Calculated properties

compound	space group	system	functional	average electron effective mass [m_0]
K4CdP2	R-3m	under uniaxial strain of +1.6% in the [11-20] direction, other dimensions fixed	MS2	0.29